DFT results

[PBEsol] SrEuSi₄ (space group I4̄m2): density = 4.677 g/cm³, mean distance to the nearest neighbour = 2.579 Å, lattice constant a = 4.276 Å, lattice constant c = 13.67 Å, mean distance from Si to its 3 nearest neighbours = 2.375 Å
[LDA] HfZr2Se6 (space group P-31m), sheet, 2 layers: ionization energy = 5.77 eV
[PBE] HfZrGe₂O₈ (space group I4̄), neutral Hf on the Ge site (site 2 of 2), pure-element reservoirs, 24-atom supercell (remark: doubtful: it includes the strain energy of another functional's geometry): formation energy = -4.58 eV
[PBEsol+D3(BJ)] CuAl₃ (space group P4/mmm), Cd dopant on an Al site (next to 12 Al), on 1 of 24 sublattice sites (remark: doubtful: it includes the strain energy of another functional's geometry): substitution energy = 0.69 eV
[PBEsol] FeCoNi (space group I4mm), (100) surface, 4.9 Å film: work function = 4.55 eV
[PBE] CuO (space group P4₂/mmc), N dopant on an O site, dopant: N, 6.25%: density of states within about 0.4 eV of the Fermi level = 0.552 states/eV per atom
[HSE06] zinc-blende GaSb (space group F4̄3m), (1 1 0) facet, film 6.6 angstroms in thickness: computed band gap = 0.60 eV; vs observed: bulk GaSb (sphalerite, F-43m): band gap = 0.72 eV
[PBE+D3(BJ)] ordered Sn₀.₅Ge₀.₅O₂ (space group P4̄2₁m), (1 0 0) facet, film 9.3 angstroms in thickness: electron affinity = 6.46 eV